Calculated properties

Compound	Space group	System	Method	Remark	Result
Mg3Cd	P63/mmc	(0001) surface, 10.2 Å film	WC	doubtful: it includes the strain energy of another functional's geometry	surface energy 0.7 J/m2
Cd8 S1 Se4 Te3	R3m	-	PET-OMAD-S (machine-learned potential)	-	shear modulus (Hill average) 13.52 GPa; Young's modulus (Hill average) 37.00 GPa; elastic constant C11 69.78 GPa; elastic constant C12 37.99 GPa; elastic constant C13 33.41 GPa; elastic constant C33 72.98 GPa
Ni1 Pd1 Si2(100)	Pmn2_1	10.2 Å film	DFT-PBE	-	work function 4.7 eV
N3 Nb2 Ta1	P-62m	-	DFT-r2SCAN	-	density of states within about 0.4 eV of the Fermi level 0.076 states/eV per atom
Ga1 In1 Se1 Te1	P3m1	2D slab, 3 layers	PBE+D3(BJ)	doubtful	electron affinity 4.7 eV
Co1 Mn2 Ni1(110)	P4/mmm	8.1 Å film	PW91	-	work function 4.4 eV
CuAu-ordered AlGaN2	P-4m2	-	PBEsol+D3(BJ)-ATM	-	volume 11 Å³/atom
Mn1 Ni2 Si1	-	(110)-cut slab, about 8 Å thick, with V for the outermost Mn	DFT-PBE	-	work function 4.6 eV
Mo1 Si6 W2(010)	Fmmm	7.9 Å film	DFT-PBE	-	work function 4.5 eV
BiSb3Se3Te3	-	neutral Se-on-Sb antisite (next to 1 Se and 5 Te) in a sheet, 20-atom cell	DFT-PBEsol	-	height between the outermost atoms 7.438 Å; mean outward shift of the defect site's first shell of neighbours 0.062 Å; largest shift of a host atom 0.400 Å
Li2 Nb1 O6 Ta1	R3	Pd_Li (site 2 of 2), 1 in 8	DFT-PBEsol	-	calculated widest gap near the Fermi level 0.872 eV; calculated gap between filled and empty levels 0.000 eV
rock salt yttrium nitride(110)	-	8.6 Å film	DFT-PBEsol	-	surface energy 2.5 J/m2
LuNbO4	P21	-	HSE06@PBE	-	calculated band gap 4.9 eV
Hg1 N2 Sn1(11-20)	R3m	3.6 Å film	DFT-PBEsol	-	ionization energy 5.4 eV
aluminum niobate	Pbcn	Nb_Al^{0}, 48-atom cell, from the pure elements	r²SCAN+D3(BJ)-ATM	doubtful: it includes the strain energy of another functional's geometry	formation energy 3.1 eV
Cd1 Mg1 Te3 Zn1	P3m1	-	DFT-r2SCAN	-	lattice constant a 4.496 Å; lattice constant c 22.29 Å
Co1 Fe1(11-20)	P-6m2	8.6 Å film	DFT-PBEsol	doubtful: it includes the strain energy of another functional's geometry	surface energy 3.8 J/m2
Mg2CdZn3O6	P3m1	N substituting for O (site 3 of 6), 1 in 18	r²SCANh	-	calculated gap between filled and empty levels 1.005 eV; net spin moment of the cell 1 μB; largest spin moment on one atom 0.567 μB
CuP2	P21/c	neutral P-on-Cu antisite, 24-atom cell	DFT-r2SCAN	-	mean outward shift of the defect site's first shell of neighbours 0.126 Å; largest shift of a host atom 0.354 Å
In1 Li1 O4 Sn1	Pmc2_1	V_Li^{0}, 28-atom cell	DFT-PBE	-	net spin moment of the cell 1 μB; largest spin moment on one atom 0.466 μB
Bi4 Ge1 Se8 Sn1	Cm	2D slab, 2 layers	DFT (LDA)	doubtful	work function 5.8 eV
Bi1 Sb3 Se4 Te2	-	2D slab	HSEsol	-	calculated band gap 1.2 eV
C2 Hf1 Ti1	P4/mmm	-	DFT-PBE	-	density of states within about 0.2 eV of the Fermi level 0.144 states/eV per atom
Ge2 O8 Ta1 Y1	I-4m2	-	MACE-MPA-0 (machine-learned potential)	-	volume 12 Å³/atom